Computed values

- interface between largely disordered CaCr and amorphous Al₂O₃: DFT-r2SCAN (remark: a learned potential made the glass; this method failed its lab check) effective work function (EWF) 3.192 eV
- crystalline Zr3MoN4 on amorphous Al2O3: DFT-r2SCAN (remark: a learned potential made the glass; this method failed its lab check) effective work function (EWF) 3.020 eV
- Pb3Bi on amorphous ZrO2: DFT-r2SCAN (remark: a learned potential made the glass; this method failed a lab check: effective work function on HfO₂) effective work function (EWF) 4.177 eV
- crystalline MoTiN2 on amorphous HfSiO4: DFT-r2SCAN (remark: a learned potential made the glass; this method failed its lab check) effective work function (EWF) 3.972 eV